Computed values

Formula & Space group & Case & Functional & Principal ¹³C hyperfine coupling constant of smallest magnitude [MHz] & Intermediate-magnitude principal value of the ¹³C hyperfine tensor [MHz] & Largest-magnitude principal value of the ¹³C hyperfine tensor [MHz] & Core polarisation term of the ¹³C isotropic HFCC [MHz] \\
\hline
4H-SiC & P63mc & B on Si's site next to interstitial C, 4H polytype, charge 0, spin 1/2, on the hexagonal site of Si, about Cs symmetry, nucleus: C with 1 B at 1.46 Å and 2 C at 1.52 Å, part of the defect and with the most spin & hybrid DFT (HSE06) & 22.9 & 25.0 & 207 & -72.2 \\
C & Fd-3m & Cu on C's site, charge -1, spin 1, about C2v symmetry, nucleus: C with 4 C at 1.53 to 1.55 Å, 3.97 Å from the atom with the most spin, mean of 4 alike & hybrid DFT (HSE06) & 10.7 & 10.7 & 15.9 & -1.55 \\